- Zr3Zn4Se in I4/mcm: r2SCAN meta-GGA ρλ along the worst axis 20.9 ×10⁻¹⁶ Ω m²
- Pd4AgB in Immm: r2SCAN meta-GGA ρλ along the worst axis 17.5 ×10⁻¹⁶ Ω m²
- intermetallic LuNi in Pnma, no. 62: r2SCAN meta-GGA ρλ along the worst axis 24.4 ×10⁻¹⁶ Ω m²
- intermetallic Y6Ni2In in Immm, no. 71: r2SCAN meta-GGA ρλ along the worst axis 46.8 ×10⁻¹⁶ Ω m²
- strontium platinum gold silicide Sr2Pt4AuSi3 in P-4m2, no. 115: r2SCAN meta-GGA ρλ along the worst axis 35.9 ×10⁻¹⁶ Ω m²
- Y4Bi2AsS in P2/m, no. 10: r²SCAN+rVV10 ρλ along the worst axis 31.4 ×10⁻¹⁶ Ω m²
- intermetallic Ba4Pd2Bi5 in P2/m, no. 10: r²SCAN+rVV10 ρλ along the worst axis 70.0 ×10⁻¹⁶ Ω m²
- intermetallic LaZn6 in Pnma, no. 62: r2SCAN meta-GGA ρλ along the worst axis 28.1 ×10⁻¹⁶ Ω m²
- Sr5Pd2Bi5 in C2/m: r²SCAN+rVV10 ρλ along the worst axis 573 ×10⁻¹⁶ Ω m²
- intermetallic YPdCu in C2/m, no. 12: r2SCAN meta-GGA ρλ along the worst axis 17.8 ×10⁻¹⁶ Ω m²
- LaMn2C2 in Fddd: r2SCAN meta-GGA ρλ along the worst axis 31.0 ×10⁻¹⁶ Ω m²
- terbium cobalt germanide TbCo2Ge2 in I4/mmm, no. 139: r2SCAN meta-GGA ρλ along the worst axis 19.5 ×10⁻¹⁶ Ω m²
- samarium ruthenium germanide Sm2Ru3Ge5 in Ibam, no. 72: r2SCAN meta-GGA ρλ along the worst axis 189 ×10⁻¹⁶ Ω m²
- intermetallic Sc2ZnSn2 in P4/mbm, no. 127: r2SCAN meta-GGA ρλ along the worst axis 34.5 ×10⁻¹⁶ Ω m²
- calcium tin germanide CaSnGe in P3m1, no. 156: r2SCAN meta-GGA ρλ along the worst axis 163 ×10⁻¹⁶ Ω m²
- intermetallic Pt7Ga2Sn in I4/mmm, no. 139: r2SCAN meta-GGA ρλ along the worst axis 37.7 ×10⁻¹⁶ Ω m²
- calcium yttrium scandium sulfide CaYSc2S4 in P2/m, no. 10: r2SCAN meta-GGA ρλ along the worst axis 15.3 ×10⁻¹⁶ Ω m²
- intermetallic V6WRu in Amm2, no. 38: r2SCAN meta-GGA ρλ along the worst axis 8.71 ×10⁻¹⁶ Ω m², spin polarization P of the electric current 4 %
- PdNF in P-1, no. 2: r²SCAN+rVV10 ρλ along the worst axis 128 ×10⁻¹⁶ Ω m²
- intermetallic Zr6RuSn2 in P-62m, no. 189: r2SCAN meta-GGA ρλ along the worst axis 25.6 ×10⁻¹⁶ Ω m²
- ScVPt6 in P4/mmm: r2SCAN meta-GGA ρλ along the worst axis 28.2 ×10⁻¹⁶ Ω m²
- intermetallic Ca2Zn3Ga4Sn in P-4m2, no. 115: r2SCAN meta-GGA ρλ along the worst axis 84.6 ×10⁻¹⁶ Ω m²
- intermetallic Ca2Rh in I4/mmm, no. 139: r²SCAN+rVV10 ρλ along the worst axis 15.0 ×10⁻¹⁶ Ω m²
- intermetallic TiTa6Nb5 in Immm, no. 71: r2SCAN meta-GGA ρλ along the worst axis 8.13 ×10⁻¹⁶ Ω m²
- Sr2PdZn2 in C2/m: r2SCAN meta-GGA ρλ along the worst axis 26.8 ×10⁻¹⁶ Ω m²
- MgHf2Zr in P4/mmm: r2SCAN meta-GGA ρλ along the worst axis 21.6 ×10⁻¹⁶ Ω m²
- intermetallic TaVFe2 in P4/mmm, no. 123: r2SCAN meta-GGA ρλ along the worst axis 10.8 ×10⁻¹⁶ Ω m², spin polarization P of the electric current 55 %
- Mg2NiIr in P4/mmm: r2SCAN meta-GGA ρλ along the worst axis 13.0 ×10⁻¹⁶ Ω m²
- Mn5SiC in Cmcm, no. 63: r2SCAN meta-GGA ρλ along the worst axis 38.0 ×10⁻¹⁶ Ω m², spin polarization P of the electric current 31 %
- intermetallic ScNi2Zn10 in Cmcm, no. 63: r2SCAN meta-GGA ρλ along the worst axis 16.4 ×10⁻¹⁶ Ω m²
- intermetallic BaLa2Pt9 in R-3m, no. 166: r2SCAN meta-GGA ρλ along the worst axis 32.7 ×10⁻¹⁶ Ω m²
- ZrNbO4 in I41md: r2SCAN meta-GGA ρλ along the worst axis 47.2 ×10⁻¹⁶ Ω m², spin polarization P of the electric current 100 %